Calculated properties

HSE06 run on Ta3AlC2 [P63/mmc], Bi substituting for Al, 1 in 8 finished: substitution energy = 2.8 eV
HSE06 run on RbCN5O2 [No. 1], strontium on the rubidium site (Sr_Rb), 1-in-4 replacement (remark: doubtful: it includes the strain energy of another functional's geometry) finished: substitution energy = -1.9 eV
r²SCAN+D3(BJ)-ATM run on ferroelectric RbH2PO4 [No. 43], sulfur on the oxygen site (S_O) (next to 1 H and 1 P), 1-in-16 replacement finished: substitution energy = 3.1 eV
PET-MAD-S 1.6+D3(BJ) (machine-learned potential) run on Ga5AuTe8 [No. 5], bromine on the tellurium site (Br_Te) (site 2 of 4), 1-in-16 replacement finished: substitution energy = -0.5 eV
vdW-DF-cx run on Hg3Cd3S5Se [No. 1], aluminum on the mercury site (Al_Hg) (site 1 of 3), 1-in-9 replacement (remark: doubtful: it includes the strain energy of another functional's geometry) finished: substitution energy = -1.4 eV
PBEsol run on Ag3MnSe4 [No. 121], rhenium on the manganese site (Re_Mn), 1-in-4 replacement finished: substitution energy = 0.8 eV
PET-OMat-S (machine-learned potential) run on Cr3Si-type Mo3Si, nickel on the molybdenum site (Ni_Mo), 1-in-24 replacement finished: substitution energy = 1.1 eV
HSE06+D3(BJ) run on Pt2ZrS3Se3 [No. 156], tellurium on the selenium site (Te_Se) (site 2 of 3), 1-in-12 replacement finished: substitution energy = 0.3 eV